Simulation summary

Crystal & Symmetry & Case & Method & Remark & Result \\
\hline
TlSe-type In0.5Ga0.5Se(100) surface & - & 12.1 Å film & r2SCAN+D3(BJ)-ATM & - & density of states within about 0.2 eV of the Fermi energy 0.154 states/eV per atom \\
La8As3PSe4 & C2 & - & DFT (PBEsol) & - & density of states within about 0.4 eV of the Fermi energy 0.416 states/eV per atom; E_mix (ref. La2AsSe and La2PSe, both C2/c) 0.546 meV atom⁻¹ \\
ordered Hf0.25Zr0.25Ti0.5N & R-3m & neutral Zr_Ti center, 32-atom cell, from the pure elements & DFT (PBEsol) & - & formation energy 0.14 eV \\
Sc3IrO & R-3c & - & r2SCAN+D3(BJ)-ATM & - & density of states within about 0.2 eV of the Fermi energy 0.948 states/eV per atom \\
cubic BaF2 & Fm-3m & (110) surface, 4.3 Å film & r2SCAN meta-GGA & - & electron affinity (EA) 0.54 eV \\
NiCuAl2 & Fm-3m & (110) surface, 6.2 Å film & HSE06 hybrid DFT & doubtful & electron work function 4.86 eV \\
InAl2PSb2 & P3m1 & neutral Al_P center, 54-atom cell & r2SCAN meta-GGA & - & mean radial displacement of the defect's first coordination shell (positive outward) 0.037 angstrom; maximum atomic displacement in the host lattice 0.138 angstrom \\
CaTlI3 & P2_1/m & 2D sheet, 3 layers & HSE06 hybrid DFT & - & theoretical band-gap energy 3.99 eV \\